First-principles data

When the tantalum–yttrium complex (Ta_Hf–Y_Hf) in monoclinic HfO2 [P2_1/c, No. 14] (charge 0, atom: O with 1 Ta at 1.91 Å, 1 Hf at 2.16 Å and 1 Y at 2.22 Å, 1.9 Å from the defect) is calculated with PBEsol ΔSCF on r2SCAN geometries (remark: such values missed their lab check), the O 1s BE shift referenced to the same crystallographic site in the pristine host is 0.10 eV and the O 1s core-level binding energy shift relative to the average over O sites in the perfect crystal is -0.13 eV. We ran LAK ΔSCF on r2SCAN geometries on an O atom (neighbours Ga at 1.87 Å (which has 4 O), In at 2.18 Å (6 O), In at 2.28 Å (6 O), In at 2.31 Å (6 O)) in amorphous In-Ga-Zn oxide (In:Ga:Zn = 3:2:1) (defect-free, quenched sample 5) (remark: not checked against measurements; a learned potential made the glass) and found that its O 1s XPS binding energy shift vs. the mean over O atoms in the defect-free film is 0.06 eV. When an O atom (neighbours Ga at 1.89 Å (which has 4 O), In at 2.16 Å (4 O), In at 2.30 Å (5 O), In at 2.39 Å (5 O); 2.77 Å from the defect) at interstitial H (charge -1; as H on metal; nearest metals Zn at 1.6 Å, In at 2.0 Å, In at 3.3 Å, In at 3.3 Å and Zn at 3.4 Å) in amorphous mixed oxide of indium, gallium and zinc in the atomic proportions 5:1:6 is calculated with LAK ΔSCF on r2SCAN geometries (remark: not checked against measurements; a learned potential made the glass; usually not the lowest form at this charge; without the cell's charged background, about 0.2 eV higher per unit of positive charge), the O 1s XPS binding energy shift vs. the mean over O atoms in the defect-free film is 0.20 eV. When an O atom (neighbours Ga at 1.84 Å (which has 4 O), Ga at 1.86 Å (4 O), In at 2.13 Å (5 O); 2.41 Å from the defect) at an O vacancy (charge +2; the missing O was bonded to 2 In and 1 Ga; nearest metals Ga at 2.1 Å, In at 2.2 Å, In at 2.3 Å, In at 3.1 Å and Zn at 3.4 Å) in amorphous mixed oxide of indium, gallium and zinc in the atomic proportions 3:1:1 is calculated with r2SCAN ΔSCF (remark: not checked against measurements; a learned potential made the glass; without the cell's charged background, about 0.2 eV higher per unit of positive charge), the O 1s XPS binding energy shift vs. the mean over O atoms in the defect-free film is 0.61 eV. We ran PBEsol ΔSCF on HSE06 geometries on an O atom (bonded to 1 Si at 1.60 Å and 1 Hf at 1.93 Å with an angle of 130°; 2.8 Å from the defect's centre; 2.4 Å into the amorphous SiO2 from the SiO2/HfO2 interface nearest the channel's lower face) at interstitial H (charge -1; 2.0 Å into the amorphous SiO2 from the Si0.75Ge0.25/SiO2 interface at the channel's lower face) in a stack of HfO2/SiO2/strained-Si0.75Ge0.25(001) stack (Si in-plane lattice parameter) (remark: atoms' shifts narrowly missed their lab check; one small model of the interface; the alloy is an ordered stand-in; atoms move off their sites) and found that its O 1s core-level shift (CLS) referenced to the same atom in the defect-free cell is -0.34 eV, its initial-state part of the defect-induced O 1s BE shift (same atom, with vs. without the defect) is -0.45 eV and its O 1s ΔBE, final-state part (with defect minus without, same atom) is 0.11 eV. When an O atom (in ORu; bonded to Ru, and to 2 Ta of the surface) of reacted RuO4 (split into ORu (on Ta) and 3 × O (on Ta)) on bare (110)-oriented tantalum surface (coverage 0.81 per nm²) is calculated with PBEsol ΔSCF on r2SCAN+rVV10 geometries (remark: not checked against measurements; other products may be lower), the ΔBE(O 1s) vs. O bonded to Ru in RuO4(g) (adsorbate-free surface work function Φ added) is -3.76 eV. When an O atom (bonded to 2 Ge at 1.73 to 1.88 Å with an angle of 138°; 0.0 Å from the defect's centre; 4.4 Å into the amorphous GeO2 from the interface) at an O dangling bond (backed by one Ge) (charge -1; 4.4 Å into the amorphous GeO2 from the interface) in a stack of atomistic model 2 of GeO2 on the (001) surface of germanium is calculated with PBEsol ΔSCF on HSE06 geometries (remark: atoms' shifts narrowly missed their lab check; one small model of the interface), the O 1s core-level shift with respect to the mean binding energy in the interior of a-GeO2 without the defect is -1.44 eV, the O 1s initial-state shift with respect to the average binding energy in the interior of the amorphous GeO2 without the defect is -1.09 eV and the O 1s CLS, screening part (ref. mean line inside defect-free a-GeO2) is -0.35 eV. When an O atom (bonded to 1 H at 0.98 Å, 1 Ga at 1.96 Å, 1 Zn at 1.97 Å and 1 In at 2.26 Å; bonded to the added H; 4.9 Å into the amorphous InGaZnO4 from the interface) at an O vacancy with added 2 H (charge +4; 5.5 Å into the amorphous InGaZnO4 from the interface) in a stack of amorphous InGaZnO4 with an amorphous HfO2 overlayer is calculated with r2SCAN ΔSCF on HSE06 geometries (remark: atoms' shifts narrowly missed their lab check; one small model of the interface; includes a wider rearrangement of the stack; atoms move off their sites; the passivant doesn't stay bonded at the defect), the O 1s core-level shift (CLS) referenced to the same atom in the defect-free cell is 2.19 eV. We ran r2SCAN ΔSCF on an O atom (neighbours In at 2.02 Å (which has 5 O), In at 2.16 Å (5 O), In at 2.24 Å (4 O); 3.88 Å from the defect) at an O vacancy holding one H (charge -1; as H on metal; the missing O was bonded to 3 In and 1 Ga; nearest metals Ga at 1.8 Å, In at 2.2 Å, In at 2.4 Å, In at 2.5 Å and Ga at 3.4 Å) in amorphous mixed oxide of indium, gallium and zinc in the atomic proportions 2:1:2 (remark: not checked against measurements; a learned potential made the glass; it may ionize in a larger cell; metals trap two of the electrons, and in HSE06 such forms are almost never as stable as charge +1; without the cell's charged background, about 0.2 eV higher per unit of positive charge) and found that its O 1s XPS binding energy shift vs. the mean over O atoms in the defect-free film is -0.84 eV. When an O atom (bonded to 2 Al at 1.74 Å and 1 In at 2.17 Å; 3.9 Å from the defect's centre; 1.3 Å into the amorphous Al2O3 from the interface) at a Ga dangling bond (backed by two As and one O) with added Cl (charge 0; 0.1 Å into the In0.5Ga0.5As from the interface) in a stack of Al2O3 on cation-terminated In0.5Ga0.5As(001) is calculated with r2SCAN ΔSCF on HSE06 geometries (remark: atoms' shifts narrowly missed their lab check; one small model of the interface; the alloy is an ordered stand-in), the O 1s core-level shift (CLS) referenced to the same atom in the defect-free cell is -0.15 eV. We ran r2SCAN ΔSCF on an O atom (neighbours Ga at 1.82 Å (which has 4 O), Zn at 1.87 Å (3 O), Zn at 1.90 Å (4 O); 2.38 Å from the defect) at an O vacancy holding two H (charge 0; as two H on metals; the missing O was bonded to 1 Ga and 3 Zn; nearest metals Zn at 1.7 Å, Zn at 2.0 Å, Ga at 2.3 Å, Zn at 2.9 Å and Ga at 3.2 Å) in amorphous mixed oxide of indium, gallium and zinc in the atomic proportions 1:3:2 (remark: not checked against measurements; a learned potential made the glass) and found that its O 1s XPS binding energy shift vs. the mean over O atoms in the defect-free film is -1.13 eV. We ran LAK ΔSCF on r2SCAN geometries on an O atom (neighbours Zn at 1.98 Å (which has 4 O), Zn at 2.02 Å (4 O), In at 2.18 Å (5 O), In at 2.34 Å (5 O); 2.62 Å from the defect) at an O vacancy holding one H (charge +1; as H on metal; the missing O was bonded to 2 In and 1 Zn; nearest metals Zn at 2.0 Å, In at 2.1 Å, In at 2.5 Å, Zn at 2.8 Å and Zn at 3.2 Å) in amorphous In-Zn oxide (In:Zn = 1:5) (remark: not checked against measurements; a learned potential made the glass; without the cell's charged background, about 0.2 eV higher per unit of positive charge) and found that its O 1s XPS binding energy shift vs. the mean over O atoms in the defect-free film is -0.14 eV. When an O atom (neighbours Ga at 1.76 Å (which has 4 O), Ga at 1.77 Å (4 O); 3.58 Å from the defect) at an O vacancy (charge +2; the missing O was bonded to 3 Ga and 1 Zn; nearest metals Ga at 2.4 Å, Ga at 2.4 Å, Ga at 2.5 Å, Zn at 2.7 Å and Zn at 3.0 Å) in amorphous Ga-Zn oxide (Ga:Zn = 2:1) is calculated with LAK ΔSCF on r2SCAN geometries (remark: not checked against measurements; a learned potential made the glass; includes a lasting rearrangement of the glass; without the cell's charged background, about 0.2 eV higher per unit of positive charge), the O 1s XPS binding energy shift vs. the mean over O atoms in the defect-free film is -0.62 eV. We ran r2SCAN ΔSCF on an O atom (neighbours In at 2.14 Å (which has 6 O), In at 2.14 Å (5 O), Zn at 2.15 Å (5 O), In at 2.25 Å (6 O)) in amorphous ternary oxide containing indium and zinc in a mole ratio of 5 to 1 (defect-free, quenched sample 6) (remark: not checked against measurements; a learned potential made the glass) and found that its O 1s XPS binding energy shift vs. the mean over O atoms in the defect-free film is 0.01 eV. We ran PBEsol ΔSCF on r2SCAN geometries on an O atom (bonded to 1 Nb at 1.80 Å and 1 Ru at 2.05 Å with an angle of 98°; bonded to the added Nb; 2.1 Å into the amorphous SiO2 from the electrode's outer plane) at Nb on Si's site (2.5 Å into the amorphous SiO2 from the electrode's outer plane) in a stack of amorphous SiO2 film with Ru(0001) top and bottom electrodes and 1.1 × 10¹⁴ cm⁻² of extra oxygen (remark: atoms' shifts narrowly missed their lab check; one small model of the interface) and found that its O 1s core-level shift (CLS) referenced to the same atom in the defect-free cell is 0.45 eV, its initial-state part of the defect-induced O 1s BE shift (same atom, with vs. without the defect) is 0.91 eV and its O 1s ΔBE, final-state part (with defect minus without, same atom) is -0.46 eV. We ran HSE06 ΔSCF on r2SCAN geometries on an O atom (neighbours Ga at 1.87 Å (which has 6 O), In at 2.08 Å (6 O), In at 2.12 Å (5 O); 3.84 Å from the defect) at an O vacancy (charge +2; the missing O was bonded to 2 In and 2 Zn; nearest metals In at 1.8 Å, Zn at 2.0 Å, Zn at 2.3 Å, In at 3.0 Å and Ga at 3.3 Å) in amorphous In-Ga-Zn oxide (In:Ga:Zn = 2:3:1) (remark: not checked against measurements; a learned potential made the glass; without the cell's charged background, about 0.2 eV higher per unit of positive charge) and found that its O 1s XPS binding energy shift vs. the mean over O atoms in the defect-free film is -0.73 eV.